Computed values

r2SCAN with HSE06 band edges predicts that an Al dopant on a C site in Si2CN4 in Aea2, orthorhombic (remark: the host's gap may be too narrow; this method missed its lab check) has a donor level (+/0) above Ev of 1.33 eV, a donor level (+/0) below Ec of 4.44 eV, an acceptor level (0/-) above Ev of 2.37 eV and an acceptor level (0/-) below Ec of 3.41 eV.

r2SCAN-D4//ωB97X-D3(BJ) predicts that the gas-phase dissociative ionization e⁻ + Si(O)MeCl → SiMeCl⁺ + O + 2 e⁻ (remark: not checked against measurements) has a thermochemical threshold Eth(0 K) of 14.60 eV.

transition-state theory on optB88-vdW//r2SCAN+rVV10 predicts that tetrakis(dimethylamido)hafnium adsorbed on a full inhibitor layer of pyridine (bound by pyridine → pyridine*; 2.5 per nm²) on clean (0001) facet of Ru (1.57 nm² cell, gas at 10 Pa) (remark: not checked against measurements; with estimated vibrations) has a log10 θeq of the intact molecule at 250 °C, neglecting reactions of -5.9.

PBEsol at r2SCAN's lattice gives Al on Si's site next to a vacancy of O in alpha-quartz SiO2 in P3221 (charge +1, C1 symmetry) an average distance between the defect Al atom and 3 neighboring O atoms of 1.686 Å.

rev-vdW-DF2//r2SCAN+rVV10 predicts that dimethylbis(methylcyclopentadienyl)hafnium adsorbed on amorphous TiO2 surface with an OH density of 4.1 nm⁻² (1.46 nm² cell) (remark: not checked against measurements; one patch of a glass that a learned potential made) has an energy change on adsorption of the intact molecule (negative if bound) of -1.04 eV.

rev-vdW-DF2//r2SCAN+rVV10 predicts that atomic Cl adsorbed on hydroxylated α-Al2O3(0001), with 5.1 terminal OH and 5.1 bridging OH per nm² (coverage 0.73 per nm²) (remark: not checked against measurements) has an E_ads (negative for stable adsorption) of -1.08 eV and an adsorption energy with respect to 1/2 Cl2(g) of 0.34 eV.

r2SCAN+rVV10 predicts that polar orthorhombic HfO2 (space group 29) with cation-site Co at 3.12% and compensating O vacancies on 1.56% of the O sublattice (stress-free, one quasi-random Hf31CoO63 cell) has a cell volume per cation of 33.09 Å³, an average polar anion displacement relative to the fluorite structure of 0.275 Å and a N↑ − N↓ spin moment per cell, starting from parallel spins of 3 μB.

r2SCAN+rVV10 gives MoO2Cl2 adsorbed on a full inhibitor layer of butanethiol (bound by BuSH → C4H9S* + ½ H2; 5.4 per nm²), less one molecule per cell, on bare Pt(111) (1.67 nm² cell) (remark: not checked against measurements; it binds more strongly between the inhibitors; the adsorbed precursor is ionized, so this holds only at about one per cell) an energy change on adsorption of the intact molecule (negative if bound) of -1.08 eV.

RPBE + transition-state theory with r2SCAN vibrations predicts that the Ni adatom on the MnP-type NiSi(010) surface with mixed Ni/Si termination (ideal cut) (remark: the same calculation in r2SCAN missed its lab check on pure metals' adatoms; its lowest form is Si vacancy plus Si on Ni's site plus 2 × Ni adatom; this ideal face wouldn't be stable in equilibrium) has a base-10 logarithm of the defect diffusion coefficient (cm²/s) across [100] at 300 °C of -11.0.

r2SCAN-D4/SMD//B3LYP-D4 gives the aqueous reaction Si(OH)2F-CH3 + H2O (Si–C cleavage, low-k organosilicate cluster model) (3 further explicit waters, in pure water, direct path with no adduct) (remark: this method missed its lab check) a Gibbs free energy of the reactant complex relative to the separated reactants at 25 °C of 2.3 kJ/mol, a Gibbs energy of the transition state relative to the separated reactants (Si-O forms, Si-C breaks and 3 H transfers, 25 °C) of 163.1 kJ/mol and a G(product complex) − G(separated reactants) at 25 °C of -82.2 kJ/mol.

r2SCAN-D4//PBE0-D3(BJ) gives the gas-phase reaction [Sc(SiMe3)3]2 → 2 Sc(SiMe3)3 (remark: not checked against measurements) a ΔH_diss(298 K) of 364.2 kJ/mol.

B3LYP-D4/C-PCM with 12 explicit outer waters predicts that aqueous [Cu(C2H6O7P2)(H2O)2]⁻ (seesaw, singlet, ligand bound by 2 phosphoryl O, protonated at alcohol O and phosphoryl O ×2; ligand, in any protonation state: 1-hydroxyethane-1,1-diphosphonate) has a ⟨r(Cu–O_phosphoryl)⟩ of 2.173 Å, a mean Cu–O(aqua) distance of 2.212 Å, a count of donated hydrogen bonds to outer-sphere water of 4 and a total number of HBs accepted from the outer solvating waters of 8.